{"compound": "Pt₅Ga₃", "space_group": "#65", "method": "DFT (r2SCAN)", "shear modulus [GPa]": 54, "Young's modulus [GPa]": 149}
{"compound": "RaNbO3", "space_group": "Pm-3m", "method": "DFT (r2SCAN)", "shear modulus [GPa]": 101, "Young's modulus [GPa]": 256}
{"compound": "La3RuPt2In3", "space_group": "Pnma", "method": "DFT (r2SCAN)", "shear modulus [GPa]": 24, "Young's modulus [GPa]": 66}
{"compound": "vanadium(II) phosphate", "space_group": "#53", "method": "r2SCAN+U", "shear modulus [GPa]": 90, "Young's modulus [GPa]": 226}